First-principles data

## C54 TiSi2 (Fddd)
r2SCAN meta-GGA results
density of states within about 0.2 eV of the Fermi level: 0.342 states/eV per atom
Drude plasma energy (mean over directions): 5.326 eV
resistivity times mean free path, ρλ (mean over directions): 12.12 10⁻¹⁶ Ω m²
experimental value: plasma energy 4.2 eV (optical)

## niobium titanium carbide NbTi2C3 (No. 164)
WC results
density of states within about 0.2 eV of the Fermi level: 0.278 states/eV per atom

## Ta-W compound TaW (No. 129)
DFT-LDA results
density of states within about 0.2 eV of the Fermi level: 0.591 states/eV per atom
mean Fermi velocity: 7.354 10⁵ m/s

## Ga2CS (P63/mmc)
GGA-PBE results
density of states within about 0.2 eV of the Fermi level: 0.167 states/eV per atom